Simulation summary

With hybrid DFT (HSE06), we obtain for ordered Cd0.6Zn0.4Se0.4Te0.6 (space group #44) (+2% (010) biaxial strain, out-of-plane dimension fixed) a lowest optical phonon at the zone centre (negative if imaginary) of 33.62 cm⁻¹.
With vdW-DF2, we obtain for GaAu2Sr (space group #166) (remark: doubtful: it relaxed to a cell whose proportions differ from the given one's by over 8%) a lowest optical phonon at the zone centre (negative if imaginary) of 60.32 cm⁻¹.